We ran r2SCAN+rVV10 on monoclinic ordered In2Se2.5S0.5 in C2/m and found that its formation energy is -0.62 eV per atom.
We ran r2SCAN+rVV10 on monoclinic scandium orthoarsenate in P2_1/c and found that its formation energy is -2.43 eV per atom.
When monoclinic Bi7RuO32N8 in P2 is calculated with r2SCAN+rVV10, the formation energy is -0.74 eV per atom.
We ran r2SCANh on SrBi12Sc10ZrO36 in P1 and found that its formation energy is -2.50 eV per atom.
We ran r2SCAN+rVV10 on rhombohedral Mg4CaTe5 in R-3m and found that its formation energy is -1.17 eV per atom.
When tetragonal AlReSi in P4/nmm is calculated with vdW-DF-cx, the formation energy is -0.49 eV per atom.
We ran r2SCAN meta-GGA on La2AcNi6B6C3 in I4/mmm and found that its formation energy is -0.43 eV per atom.
When monoclinic Pd4Rh3Mn2Mg4Ba2 in Cm is calculated with r2SCAN+rVV10, the formation energy is -0.50 eV per atom.
When tetragonal TaScSi2O8 in I-4m2 is calculated with r2SCAN0, the formation energy is -3.29 eV per atom.
When trigonal PtGe2Te2I4 in P-3m1 is calculated with rev-vdW-DF2, the formation energy is -0.32 eV per atom.
When orthorhombic VAlMgO4 in Imma is calculated with r2SCAN meta-GGA, the formation energy is -2.99 eV per atom.
We ran r2SCAN meta-GGA on trigonal Pt4HgTe3 in P-3m1 and found that its formation energy is -0.27 eV per atom.